MACE-MPA-0 (machine-learned potential) run on Pd₃Co₄ (No. 156) finished: C44 = 60.64 GPa, Poisson's ratio (Hill) = 0.313
DFT (PBEsol) run on Mn3Fe4 (I4/mmm), (001) surface, 9.8 Å film finished: surface energy σ = 2.91 J/m^2